First-principles data

SiGe(100) surface [C2/c] (slab thickness 9.6 Å, H-passivated) was studied in HSE06@PBE, where its calculated direct gap E_g,dir equals 1.683 eV.
Within RPBE, MnFe3N [R-3m] is found to have a density of states N(E) averaged over approximately E_F ± 0.4 eV of 1.557 states/eV per atom, a spin polarization near the Fermi level of 11.04 % and a largest atomic spin magnetic moment of 1.881 Bohr magnetons.
Within HSE06@PBE, SnGe2SeTe2(11-20) surface [P3m1] (6.3 Å thick film) is found to have a conduction band minimum below the vacuum level of 4.01 eV.
Within revPBE, InGaAl2O6 [Cm] is found to have an enthalpy of formation of -2.13 eV atom⁻¹.
When GdN (Fm-3m) is measured, the saturation moment per atom is 3.3 μB (0 K). rock-salt gadolinium nitride was studied in PBE, where its net spin moment equals 3.50 μB/atom.
The (11-20) surface of Ge3C [P3m1] (7.3 Å film) was studied in optB88-vdW, where its conduction band minimum below the vacuum level equals 4.50 eV.
Within PBE, TaWGe2Si2 [C2/m] is found to have a cell length a of 8.854 Å, a b of 3.319 Å, a unit-cell parameter c of 6.630 Å, a D_calc of 10.41 g/cm³, a mean nearest-neighbor separation of 2.703 Å and a β angle of the conventional unit cell of 112.0 degrees.
Neutral antisite P on the Al sublattice in Ga2AlP3 [Imm2] (30 atoms/cell) was studied in PBEsol, where its mean outward NN displacement Δr around the defect equals 0.039 Å and its maximum host-atom displacement equals 0.057 Å.